Computed values

LaH3 (Fm-3m), +0.5% uniaxial strain along [110] by revPBE -> energy relative to the unstrained cell 0.051 meV/atom, uniaxial stress, positive in tension 0.337 GPa
cubic perovskite barium titanate, +1.5% uniaxial strain along [110] by rigid-ion Morse (force field) -> energy relative to the unstrained cell 2.007 meV/atom, uniaxial stress, positive in tension 3.309 GPa
Ba$_3$Ti$_2$O$_7$ (Fmm2, #42), +2% biaxial strain in the (001) plane by rigid-ion Morse (force field) (remark: doubtful) -> energy relative to the unstrained cell 9.386 meV/atom, mean in-plane stress, positive in tension 5.069 GPa
scandium aluminate (R32, #155), -1% biaxial strain in the (0001) plane by rigid-ion Morse (force field) -> energy relative to the unstrained cell 2.849 meV/atom, mean in-plane stress, positive in tension -4.566 GPa
Mn$_2$AuZn (P4/mmm, #123), -1.5% uniaxial strain along [001] by CHGNet 0.3.0 (machine-learned potential) -> energy relative to the unstrained cell 0.586 meV/atom, uniaxial stress, positive in tension -0.807 GPa
SrCaGaTaO6 (I-4), +3.6% biaxial strain in the (001) plane, other dimensions held by MACE-MPA-0 (machine-learned potential) -> energy relative to the unstrained cell 28.95 meV/atom, mean in-plane stress, positive in tension 9.485 GPa
Sc$_2$InN$_3$ (P$\bar{3}$m1, #164), +3% biaxial strain in the (0001) plane, other dimensions held by LDA -> energy relative to the unstrained cell 32.43 meV/atom, mean in-plane stress, positive in tension 14.33 GPa
In$_2$AlGaAs$_4$ (Pm, #6), +0.5% uniaxial strain along [100] by GGA-PBEsol -> energy relative to the unstrained cell 0.177 meV/atom, uniaxial stress, positive in tension 0.441 GPa
Ga$_2$AlN$_3$ (P3m1, #156), -1.5% uniaxial strain along [11-20] by CHGNet 0.3.0 (machine-learned potential) -> energy relative to the unstrained cell 1.525 meV/atom, uniaxial stress, positive in tension -2.927 GPa
Cd6S5Se (Cm), +1% biaxial strain in the (001) plane by RPBE -> energy relative to the unstrained cell 1.074 meV/atom, mean in-plane stress, positive in tension 0.626 GPa
molybdenum diselenide, sheet, +3% biaxial strain in its plane by GGA-PBE -> energy relative to the unstrained cell 22.02 meV/atom, mean in-plane stress, positive in tension 3.583 N/m
wurtzite cadmium sulfide (P6$_3$mc, #186), +2% uniaxial strain along [11-20], other dimensions held by Stillinger-Weber (force field) -> energy relative to the unstrained cell 3.573 meV/atom, uniaxial stress, positive in tension 2.281 GPa
MgCdSSe (Pmm2), -3% biaxial strain in the (001) plane by GGA-PBEsol -> energy relative to the unstrained cell 6.862 meV/atom, mean in-plane stress, positive in tension -1.492 GPa
HfSnS3Se (Cm), +2% biaxial strain in the (001) plane by PBE+D3(BJ) -> energy relative to the unstrained cell 4.642 meV/atom, mean in-plane stress, positive in tension 1.602 GPa
Ge9Si (R3m), -1.5% biaxial strain in the (0001) plane by GFN1-xTB (tight binding) -> energy relative to the unstrained cell 4.919 meV/atom, mean in-plane stress, positive in tension -2.233 GPa
HfGe$_3$O$_8$ (Cmmm, #65), -3.6% biaxial strain in the (001) plane, other dimensions held by r²SCAN -> energy relative to the unstrained cell 49.29 meV/atom, mean in-plane stress, positive in tension -23.20 GPa
Bi$_2$Sb$_4$Se$_2$Te$_7$ (C2/m, #12), +0.8% uniaxial strain along [010] by PBE+D3(BJ) -> energy relative to the unstrained cell 0.296 meV/atom, uniaxial stress, positive in tension 0.430 GPa
W$_2$Mo$_2$Se$_3$STe$_4$, sheet, +1% biaxial strain in its plane by PET-OMat-S (machine-learned potential) -> energy relative to the unstrained cell 2.584 meV/atom, mean in-plane stress, positive in tension 1.201 N/m
cubic lanthanum dihydride, +1.5% uniaxial strain along [001], other dimensions held by PET-OMAD-S (machine-learned potential) -> energy relative to the unstrained cell 0.095 meV/atom, uniaxial stress, positive in tension 0.102 GPa
Cu$_2$Al$_3$ (P$\bar{3}$m1, #164), +1.6% biaxial strain in the (0001) plane by EAM (force field) -> energy relative to the unstrained cell 3.233 meV/atom, mean in-plane stress, positive in tension 1.993 GPa
CuH2AsO4 (Pna21), -0.5% uniaxial strain along [010] by PET-OMAD-S (machine-learned potential) -> energy relative to the unstrained cell 0.040 meV/atom, uniaxial stress, positive in tension -0.178 GPa
zirconium nitride (P6$_3$/mmc, #194), -1% biaxial strain in the (0001) plane by CHGNet 0.3.0 (machine-learned potential) -> energy relative to the unstrained cell 3.057 meV/atom, mean in-plane stress, positive in tension -3.580 GPa
Cs$_2$MgH$_2$F$_2$ (I4/mmm, #139), +3% uniaxial strain along [001], other dimensions held by LDA -> energy relative to the unstrained cell 1.998 meV/atom, uniaxial stress, positive in tension 1.099 GPa
zinc-blende boron phosphide, -1.5% uniaxial strain along [111] by PBE+D3 -> energy relative to the unstrained cell 3.291 meV/atom, uniaxial stress, positive in tension -6.000 GPa